Computed values

one-shot HSE06 on r2SCAN+rVV10 orbitals and geometries run on a free-standing (001) film of 4 cation layers cut from tetragonal (P42/nmc) Hf0.5Zr0.5O2, indexed on a 3.6 × 3.6 × 5.2 Å cell, Hf and Zr in alternate planes, with 2 × (O replaced by 2 F) on each face per 26 Å² cell (remark: not checked against measurements) finished: energy of the crystal that it was cut from relative to the bulk monoclinic (P21/c) phase = 125.5 meV per cation
r2SCAN run on amorphous In-Ga-Zn oxide (In:Ga:Zn = 10:1:1), In atom (bonded to 4 O; 2.94 Å from the defect) at interstitial H (charge +1; as a hydroxyl; nearest metals In at 2.5 Å, In at 2.7 Å, Zn at 2.7 Å, In at 2.9 Å and In at 3.1 Å) (remark: not checked against measurements; a learned potential made the glass; without the cell's charged background, about 0.2 eV higher per unit of positive charge; with the core hole its sign may differ) finished: initial-state In 1s binding-energy shift (relative to its element's mean in the defect-free film) = 0.16 eV, initial-state In 1s binding-energy shift (relative to the same atom without the defect) = 0.05 eV
scalar-relativistic PBE0 run on isolated neutral Zr–Tl diatomic system, lowest state found, referenced to the free atoms (remark: not checked against measurements; lacks spin-orbit coupling, which matters here) finished: interaction energy (1.1 Å apart) = 180.1 eV, interaction energy (1.2 Å apart) = 119.1 eV, interaction energy (1.3 Å apart) = 80.04 eV, interaction energy (1.4 Å apart) = 54.29 eV, interaction energy (1.5 Å apart) = 37.06 eV, interaction energy (1.6 Å apart) = 25.31 eV
HSE06 ΔSCF on r2SCAN geometries run on amorphous In-Ga-Zn-O (In:Ga:Zn = 4:1:1), O atom (neighbours Ga at 1.90 Å (which has 4 O), In at 2.15 Å (5 O), In at 2.26 Å (5 O), In at 2.30 Å (6 O); 3.95 Å from the defect) at an O vacancy holding one H (charge +1; as H on metal; the missing O was bonded to 2 In, 1 Ga and 1 Zn; nearest metals In at 2.1 Å, Ga at 2.1 Å, In at 2.2 Å, Zn at 2.4 Å and Zn at 3.4 Å) (remark: not checked against measurements; a learned potential made the glass; without the cell's charged background, about 0.2 eV higher per unit of positive charge) finished: core-level O 1s binding-energy shift (relative to its element's mean in the defect-free film) = 0.72 eV
ωB97M-V/SMD//B3LYP-D4 with no outer waters run on [Cu(C4H5NO4)(H2O)]⁻(aq), T-shaped, singlet, ligand bound by 1 amine N and 1 carboxyl O; ligand, in any protonation state: L-aspartate finished: HOMO energy = -8.175 eV, LUMO energy (may be a diffuse state) = 0.692 eV, continuum solvation energy = -421.9 kJ/mol, dipole moment (about the center of mass) = 21.30 D
r2SCAN on r2SCAN+rVV10 geometries run on fluorinated MgO(111), with 13.1 bridging F per nm², surface F atom (bonded to 3 Mg, and to Al of the adsorbate; 0.2 Å above the adsorbate-free surface's top heavy atom) beside intact adsorbed AlCl3, coverage 1.09 per nm² finished: Bader charge of F (ground state) = -0.91 e, Bader charge of F (with the core hole, counting its charge) = -0.10 e
transition-state theory on rev-vdW-DF2//r2SCAN+rVV10 run on clean Cu(111) surface, H2O adsorbed on a full inhibitor layer of pyridine (bound by pyridine → C5H4N* + ½ H2; 4.7 per nm²), simulation cell cross-section 1.48 nm² (remark: r2SCAN+rVV10 missed its lab check on layers' densities and losses) finished: log10 of the rate constant of molecular desorption in s⁻¹ (150 °C) = 12.9
ωB97M-V//ωB97X-D3(BJ) run on gas-phase bond cleavage in ZnHBr⁻ yielding ZnBr + H⁻ (remark: not checked against measurements) finished: dissociation energy at 0 K = 2.95 eV
PBE0-D3(BJ)//ωB97X-D3(BJ) run on gas-phase ion-pair formation e⁻ + NbMe2 → NbMe⁺ + CH3⁻ + e⁻ (remark: not checked against measurements) finished: thermochemical threshold energy at 0 K = 9.56 eV
r2SCAN run on a-InGaZnO4 at a low density of 4.75 g/cm³, Ga atom (neighbours O at 1.82, 1.83 and 1.84 Å; H at 1.67 Å; nearest metal Ga at 3.18 Å; 1.67 Å from the defect) at an O vacancy holding one H (charge +1; as H on metal; the missing O was bonded to 2 In and 1 Ga; nearest metals Ga at 1.9 Å, In at 2.1 Å, In at 2.5 Å, Ga at 3.3 Å and In at 3.7 Å) (remark: not checked against measurements; a learned potential made the glass; without the cell's charged background, about 0.2 eV higher per unit of positive charge; with the core hole its sign may differ) finished: initial-state Ga 1s binding-energy shift (relative to its element's mean in the defect-free film) = 0.66 eV, initial-state Ga 1s binding-energy shift (relative to the same atom without the defect) = 0.82 eV
scalar-relativistic MP2 run on isolated neutral He–Cr diatomic system, lowest state found, referenced to the free atoms (remark: not checked against measurements; less sure, as one determinant describes the pair poorly) finished: interaction energy (0.05 Å apart) = 9666.6 eV
RPBE//r2SCAN+rVV10 run on otherwise H-covered Si(001)-2×1, reaction Ge2H6(g) → Ge2H5* + H* (dissociative adsorption) at neighbouring atoms of two dimers in one row (bare Si and bare Si), 2.36 nm² cell (remark: r2SCAN+rVV10 missed its lab check on barriers; the saddle may be that of another motion) finished: activation barrier (from the adsorbed state) = -0.31 eV, transition-state energy (relative to the separated reactants) = 0.02 eV, reverse barrier = 2.18 eV, overall barrier (largest rise from any state to a later one) = 0.33 eV